| Crystal | Space group | System | Theory | Minimum optical phonon frequency ω_min at the Γ point (imaginary modes negative) [cm-1] |
|---|---|---|---|---|
| zircon-type VLuO4 | - | +4.5% uniaxial deformation along [001], cell otherwise fixed | PET-OMat-S (machine-learned potential) | 70.13 |
| TiTa3Si4 | Pm-3m | - | PET-OMat-S (machine-learned potential) | -86.57 |
| ZrHfO4 | - | two-dimensional structure, uniaxially strained in-plane by +2%, normal to a shortest lattice vector, remaining dimensions unchanged | PET-MAD-S 1.6 (machine-learned potential) | 72.12 |
| PbCuNi2 | P3m1 | - | PET-OMat-S (machine-learned potential) | 23.42 |
| MoW2Se9 | Cmmm | - | PET-OMAD-S (machine-learned potential) | -103.4 |
| ZrCdO3 | R3c | - | r2SCAN | 90.69 |
| Ti3SiS8 | C2/m | - | GFN1-xTB (tight binding) | 112.4 |
| Al2NP | P3m1 | -0.5% biaxial strain in the (0001) plane | PBEsol | 141.2 |